Simulation summary

formula  space group  functional  remark  result
Cs2ThI6  Fm-3m  r²SCAN+rVV10  -  mean atomic volume 47.3 Å^3/atom
monoclinic barium cerium tantalum oxide Ba2CeTaO6  C2/m, #12  r²SCAN+U  the magnetic order is undecided  largest atomic magnetic moment 0.93 Bohr magnetons; μ_0M_s 0.07 T; energy change from FM to the most stable non-FM ordering 0.0 meV per magnetic atom